rutile TiO2 (space group P4_2/mnm, #136), +1% biaxial strain parallel to (001) | LDA | softest optical mode frequency at q = 0 (negative if unstable): 89.76 cm-1
Mg6S4TeSe (space group P3, #143), -3.6% (0001) biaxial strain, out-of-plane dimension fixed | PBEsol | energy difference ΔE with respect to the unstrained lattice: 25.72 meV atom⁻¹ | average in-plane normal stress (+ tensile, − compressive): -4.960 GPa